Simulation summary

Within transition-state theory with Eckart tunneling on r2SCAN-D4//ωB97X-D3(BJ), the gas-phase addition Nb((CH3)3CN)(N(CH3)2)3 + H2O → Nb((CH3)3CNH)(N(CH3)2)3(OH) (remark: not checked against measurements; may be far slower at low pressure) is found to have a log10 of the bimolecular rate constant in cm³/(molecule·s) at 100 °C (high-pressure limit) of -15.2, a log10 of the bimolecular rate constant in cm³/(molecule·s) at 200 °C (high-pressure limit) of -14.8, a log10 of the bimolecular rate constant in cm³/(molecule·s) at 300 °C (high-pressure limit) of -14.6 and a log10 of the bimolecular rate constant in cm³/(molecule·s) at 400 °C (high-pressure limit) of -14.3. A surface O atom (bonded to 3 Zr, and to C of the adsorbate; 0.9 Å below the adsorbate-free surface's top heavy atom) beside intact adsorbed HCOOH on OH-terminated m-ZrO2(-111) (4.5 bridging OH nm⁻²) (areal coverage of 0.75 per square nanometer) was studied in r2SCAN ΔSCF on r2SCAN+rVV10 geometries (remark: its lab check passed, but had no case like this; at best metastable, as a reacted form is lower; a bond of the surface opens), where its O 1s core-electron binding energy (CEBE) from the adsorbate-free substrate's vacuum level on a scale anchored to one measured line equals 536.21 eV, its XPS chemical shift of O 1s from the substrate component equals 1.55 eV, its initial-state component of the O 1s binding energy shift with respect to the substrate line equals 0.99 eV and its relaxation contribution to the O 1s chemical shift with respect to the substrate peak equals 0.56 eV. The point defect Bi(Si) in alpha-quartz silicon(IV) oxide (charge state +1) was studied in r²SCAN (remark: such values missed their lab check; the frozen core may make Si's shifts 10 to 20% too large), where its silicon 2p initial-state chemical shift in binding energy, referenced to the perfect lattice and averaged over the 3 atoms in the lower-valued of 2 distinct sets lying 3.3 Å from the centre of the defect equals 1.00 eV and its initial-state chemical shift of the silicon 2p binding energy, referenced to the perfect lattice, for the atom with the higher value of 2 distinct kinds lying 3.3 Å from the centre of the defect equals 1.06 eV. SiI3OCH3* → CH3O* + SiI3* on Si-terminated NbSi2(10-12) was studied in rev-vdW-DF2 (remark: not checked against measurements), where its energy change of the surface reaction, each species adsorbed on its own equals -1.29 eV. gaseous TeI2 (name: tellurium diiodide) was studied in B2GP-PLYP-D3(BJ)//ωB97X-D3(BJ) (remark: not checked against measurements; probably a little low, as the bonds to iodine come out too short), where its electron affinity at the fixed neutral geometry equals 1.26 eV and its anion VDE equals 3.32 eV. The point defect Ti(i) in baddeleyite-type hafnium dioxide (charge state +4) was studied in r²SCAN, where its O Bader charge averaged over 2 atoms located 3.0 Å from the center of the defect equals -1.35 e, its Q_Hf (Bader, single atom at r = 3.0 Å from the defect centre) equals 2.61 e, its Hf Bader charge averaged over 2 atoms located 3.1 Å from the center of the defect equals 2.65 e, its Q_O (Bader, single atom at r = 3.3 Å from the defect centre) equals -1.29 e, its Q_O (Bader, single atom at r = 3.4 Å from the defect centre) equals -1.35 e and its Q_O (Bader, single atom at r = 3.8 Å from the defect centre) equals -1.27 e. the Zr adatom on Si/Zr-terminated CrB-type ZrSi(111) (ideal cut, lowest-energy termination) was studied in r²SCAN (remark: this method missed its lab check on pure metals' adatoms; uses lower magnetic states in which it wasn't relaxed; the path runs obliquely to this direction), where its migration energy along [1-10] equals 0.77 eV, its activation energy for diffusion along [1-10] (formation + migration), stoichiometric crystal at 300 °C equals 3.52 eV, its migration barrier across [1-10] equals 0.77 eV and its diffusion activation energy normal to [1-10], including the defect formation energy, for the stoichiometric crystal at 300 °C equals 3.52 eV. A Ga atom (bonded to 4 O; 3.42 Å from the defect) at interstitial H (charge +1; as a hydroxyl; nearest metals Zn at 2.6 Å, In at 2.6 Å, In at 2.7 Å, Ga at 3.4 Å and Ga at 3.4 Å) in amorphous InGaZnO4 (cooled at 270 K/ps) was studied in r²SCAN (remark: such values missed their lab check; a learned potential made the glass), where its ⁷¹Ga NMR quadrupolar coupling parameter C_Q equals -19.8 MHz and its quadrupolar asymmetry parameter ηQ equals 0.37. Within r2SCAN+rVV10, bis(cyclopentadienyl)ruthenium adsorbed on a full inhibitor layer of butanal (bound by butanal → C4H7O* + ½ H2; 3.8 per nm²), less one molecule per cell, on bare Ru(0001) slab (simulation cell cross-section 1.57 nm²) (remark: not checked against measurements) is found to have a non-dissociative adsorption energy (negative if bound) of -0.89 eV. MoO2F2* + Al* -> MoO2F* + AlF* on Mo (110) was studied in rev-vdW-DF2 (remark: this method missed its lab check), where its activation barrier from reactants adsorbed at infinite separation equals 0.12 eV. Within HSE06, an O vacancy with added H near the interface of SiO2 on 4H-SiC(11-20) (z = 0.6 Å into amorphous SiO2, with z = 0 at interface 1) (remark: one site in one model; the passivant doesn't stay bonded at the defect) is found to have a net spin moment, q = 0 of 1 μB, a length of the shortest bond formed by the H atom, with O, charge state 0 of 0.965 angstrom, an IAO charge of the H atom, charge state 0 of 0.40 e and a maximum on-site spin moment from Hirshfeld partitioning, on C, charge state 0 of 0.56 μB. An O atom (bonded to 3 In and 1 Zn; 3.39 Å from the defect) at interstitial H (charge +1; as a hydroxyl; nearest metals Zn at 2.7 Å, In at 2.7 Å, In at 2.9 Å, Zn at 3.0 Å and In at 3.2 Å) in amorphous In-Zn-O with In:Zn = 2:1 was studied in LAK on r2SCAN geometries (remark: such values missed their lab check; a learned potential made the glass), where its C_Q(¹⁷O) equals -1.36 MHz. the gas-phase reaction Rh(MeCp)(C2H4)2 + NH3 → Rh(NH2)(C2H4)2 + MeCpH was studied in CCSD(T)//PBE0-D3(BJ) (remark: not checked against measurements), where its heat of reaction at 298 K (ΔH, negative if exothermic) equals 219.3 kJ mol⁻¹. An O atom (bonded to 2 In, 1 Ga and 1 Zn; 3.09 Å from the defect) at an O vacancy (charge 0; the missing O was bonded to 3 In and 1 Ga; nearest metals In at 2.0 Å, In at 2.1 Å, In at 2.3 Å, Ga at 2.6 Å and In at 3.5 Å) in amorphous In-Ga-Zn oxide (In:Ga:Zn = 5:1:3) was studied in HSE06 on r2SCAN geometries (remark: such values missed their lab check; a learned potential made the glass; it may ionize in a larger cell), where its C_Q(¹⁷O) equals 2.16 MHz. A Cl atom (in Cl3MoO; bonded to Mo, and to Ru of the surface) of reacted MoOCl4 (split into Cl3MoO (on Al and Ru) and Cl (on Al and Ru)) on bare RuAl(110) (coverage 1.00 per nm²) was studied in r2SCAN ΔSCF on r2SCAN+rVV10 geometries (remark: its lab check passed, but had no case like this; other products may be lower), where its binding energy Eb of the chlorine 2p3/2 level with respect to the Fermi energy after calibration to one experimental line equals 198.80 eV. Within ωB97M-V//ωB97X-D3(BJ), gaseous WCl3Br⁺ (cation of: bromotrichlorotungsten) is found to have a GS spin multiplicity of 2. Within r²SCAN, the 21 Ga atoms in amorphous In-Ga-Zn-O (In:Ga:Zn = 1:3:6) (quenched, defect-free, sample ID 2) (remark: not checked against measurements; a learned potential made the glass) is found to have a mean initial-state ΔEB(Ga 1s) for the 16 sites with Ga–O coordination number 4 (zero at the mean of all Ga sites) of -0.03 eV and a mean initial-state ΔEB(Ga 1s) for the 5 sites with Ga–O coordination number 5 (zero at the mean of all Ga sites) of 0.08 eV. the Σ17 (334)[1-10] symmetric tilt grain boundary in diamond-structure silicon was studied in HSE06 (remark: not checked against measurements; may depend on the cell's size), where its work of separation, W_sep equals 2.48 J/m2. the gas-phase dissociation Co(allyl)⁻ → Co⁻ + allyl was studied in ωB97M-V//ωB97X-D3(BJ) (remark: not checked against measurements; a ground state's spin is unsure), where its dissociation energy at 0 K equals 1.61 eV. the reaction cyclo[CCCH2CH2CHCHCHCH2]* + O* → cyclo[CCCH2CH2CCHCHCH2]* + OH* on Rh(211) was studied in optB88-vdW//rev-vdW-DF2 (remark: the same calculation in rev-vdW-DF2 missed its lab check), where its activation barrier from reactants adsorbed at infinite separation equals 1.80 eV. Within r2SCAN-D4//ωB97X-D3(BJ), FeCl(CO) → Fe(CO) + Cl (gas phase) (remark: not checked against measurements; a ground state's spin is unsure) is found to have a bond cleavage energy at 0 K of 4.86 eV. Within r2SCAN+rVV10, an O atom (bonded to H and C, and to Ir of the surface; donating an H bond to O) of intact adsorbed hexafluoroacetylacetone (enol) on Ir(111) (clean surface) (areal coverage of 0.98 per square nanometer) is found to have a d(O–H) of 1.00 angstrom, a d(O–C) of 1.40 angstrom, an O(adsorbate)-Ir(surface) bond distance of 2.43 angstrom, a H···O hydrogen-bond length (as donor) of 1.66 angstrom and a height h above the top non-H atom of the adsorbate-free slab of 2.3 angstrom. An O atom (in a molecule with no bond to the surface; bonded to H and C; accepting an H bond from O, donating an H bond to O) of intact adsorbed hexafluoroacetylacetone (enol) on hydroxylated (0001) surface of α-Al2O3 with a bridging OH density of 15.3 nm⁻² (areal coverage of 0.73 per square nanometer) was studied in PBEsol ΔSCF on r2SCAN+rVV10 geometries (remark: not checked against measurements; at best metastable, as a reacted form is lower; less sure, as electrons probably drifted into a level that the hole pulls down), where its core-level O 1s binding-energy shift (relative to O bonded to H and C in gaseous Hhfac) equals -1.31 eV. Within HSE06 on r2SCAN+rVV10 geometries, substitutional Sn on the Ti site at the 180° domain wall lying in the (100) plane of tetragonal PbTiO3 (epitaxially strained to SrTiO3 (a and b fixed), charge state q = 0, defect at fractional coordinates (0.5, 0.5, 0.5) of the non-polar parent cell, one defect per 65 Å² of wall) (remark: not checked against measurements) is found to have a binding energy between defect and domain wall, Eb > 0 for attraction of 0.135 eV and an absolute energy difference between the two domains of 0.002 eV. Within PBEsol, a 4-atom Co cluster on bare Ti-terminated TiN(111) (most favorable stacked or standing-up configuration) (remark: the slab's magnetism may be an artefact; its magnetic state differs between methods) is found to have a smallest Co-Co separation within the cluster of 2.24 angstrom, a minimum distance to surface Ti atoms of 2.34 angstrom, a qB(cluster) of -2.13 e, a net spin magnetisation of the cluster by Hirshfeld partitioning of 4.6 μB and an E_adh, frozen free-cluster reference (positive = bound) of 10.55 eV. ZrIrSi (Pnma) (r2SCAN structure, axes b < a < c) was studied in LAK + Boltzmann transport with a constant mean free path (remark: the same calculation in r2SCAN missed its lab check; the mean Hall coefficient's sign depends on the scattering that is assumed), where its initial slope dρ_H/dB of the ordinary Hall resistivity for B ∥ a at 295 K (negative if electron-like) equals -0.964 ×10⁻¹⁰ m³/C, its ordinary Hall effect (OHE) coefficient in a weak b-axis magnetic field at 295 K (negative for electrons) equals 1.60 ×10⁻¹⁰ m³/C, its ordinary Hall coefficient R0 in the low-field limit (T = 295 K, H ∥ c, negative for electrons) equals -0.561 ×10⁻¹⁰ m³/C and its direction-averaged ordinary low-field Hall coefficient RH at 295 K (negative for electrons) equals 0.024 ×10⁻¹⁰ m³/C. Within r2SCAN with HSE06 band edges, the point defect Ru(Ga) in GaAl7N8 (Cm, monoclinic) (chemically ordered alloy, elemental reservoirs (Δμi = 0 for all species)) (remark: not checked against measurements) is found to have a formation energy with the Fermi level at midgap of 4.63 eV and a stable charge state q at midgap EF of 1 e. Within ωB97M-V//r2SCAN+rVV10, the reaction N-H* + HfCp(NMe2)3 → N-Hf(C5H5)(NMe2)2* + HNMe2 (HfCp(NMe2)3 = (cyclopentadienyl)tris(dimethylamido)hafnium) at a full inhibitor layer of trichloro(propyl)silane (bound by Si(nPr)Cl3 + H* → SiC3H7Cl2* + HCl; 2.6 per nm²), less one molecule per cell, on amorphous Si3N4 surface with 4.3 NH2 nm⁻² and 4.3 NH nm⁻² (simulation cell cross-section 1.16 nm²) (remark: not checked against measurements; its edge-sharing tetrahedra may be unusually reactive; one patch of a glass that a learned potential made; the slab has a lower form) is found to have a ΔE‡ relative to the separated reactants of 0.57 eV, an activation barrier from the adsorbed state of 1.40 eV, an ETS(inhibited) − ETS(uninhibited), each at its best site of 1.11 eV, an E(adsorbed products) − E(separated reactants) of 0.49 eV and an overall reaction energy, separated reactants to separated products of 0.13 eV. the Pt(CH3)2(CO)2/Si2Cl6/H2 thermal ALD process for PtSi on Si-terminated PtSi(011) (b < a < c) (doses: 10 Pa for 2 s then 100 Pa for 10 s then 100 Pa for 10 s, with 5 s purges) was studied in a mean-field microkinetic model on rev-vdW-DF2 (worse than guessing on published processes) (remark: this model missed its lab check; growth from the precursor alone may be false; the model has no sink for the precursor's carbon, so any that stays limits growth; saturation is unsure, as dense layers rebuild the surface; by-products leave only because the model's crowding weakens their binding; unlimited, CVD-like growth from an endless supply of gas, off the film's composition, with solid C favoured), where its net growth per cycle of platinum at a deposition temperature of 300 °C equals 0.94 atoms/nm², its net growth per cycle of silicon at a deposition temperature of 300 °C equals 0.00 atoms/nm², its net growth per cycle of platinum at a deposition temperature of 400 °C equals 7.2 atoms/nm² and its net growth per cycle of silicon at a deposition temperature of 400 °C equals 0.085 atoms/nm². the aqueous cleavage of the Al-N bond of [Al(OH)3-NH2]⁻ (a cluster model of AlN in an alkali) by acid hydrolysis with H3O⁺ (reactants plus 3 explicit H2O, etchant conc. 1 M, hydrolysis route) was studied in DLPNO-CCSD(T)/CBS//B3LYP-D4 plus ωB97M-V/SMD solvation (remark: this method missed its lab check; includes the metal's uptake of water; the metal may hold too few waters), where its Gibbs free energy of association of the separated reactants into the reactant complex at 25 °C equals -105.4 kJ mol⁻¹, its G(TS) − ΣG(isolated reactants) for Al–N bond cleavage at 25 °C equals -75.0 kJ mol⁻¹ and its Gibbs energy ΔG of the post-reactive complex relative to the reactants at infinite separation (25 °C) equals -119.1 kJ mol⁻¹. Pb-doped tetragonal (P42/nmc) HfO2 with Pb on 6.25% of cation sites and compensating vacancies on 3.12% of O sites (0 GPa, Hf30Pb2O62 quasirandom supercell, single configuration) was studied in r²SCAN (remark: not checked against measurements; the tetragonal cell is distorted, and is tetragonal only on average), where its ε∞ (mean) equals 4.78. Within optB88-vdW//rev-vdW-DF2, SiH3CH3 adsorbed on Cu(111) (remark: the same calculation in rev-vdW-DF2 missed its lab check on binding energies) is found to have a harmonic-oscillator adsorption free energy at 10 Pa, 200 °C of 0.81 eV, a harmonic-oscillator adsorption free energy at 10 Pa, 300 °C of 1.04 eV and a harmonic-oscillator adsorption free energy at 10 Pa, 400 °C of 1.27 eV.